| Compound | Symmetry | System | Theory | Result |
|---|---|---|---|---|
| C$_{6}$Ta$_{5}$Zr | P2/m, No. 10 | neutral Ta monovacancy (site 3 of 3), 24-atom cell | MVS | D(E) averaged from about 0.4 eV below to about 0.4 eV above E$_{F}$ 0.223 states/eV per atom |
| In$_{6}$Mg$_{6}$Sr | C2/m, No. 12 | neutral Mg monovacancy (site 2 of 2), 26-atom cell | DFT (r2SCAN) | D(E) averaged from about 0.4 eV below to about 0.4 eV above E$_{F}$ 0.397 states/eV per atom |
| Fe$_{2}$Ge$_{3}$Sc$_{2}$SiZr$_{2}$ | Cm, No. 8 | - | HSE12s | D(E) averaged from about 0.4 eV below to about 0.4 eV above E$_{F}$ 0.454 states/eV per atom; ΔH$_{mix}$ relative to ScZrFeGe$_{2}$ (C2/m) and ScZrFeSi$_{2}$ (C2/m) -18.93 meV atom⁻¹ |
| A15 Cr$_{3}$Ge | - | Cr-site Au, 1 in 24 | DFT (r2SCAN) | D(E) averaged from about 0.4 eV below to about 0.4 eV above E$_{F}$ 0.804 states/eV per atom |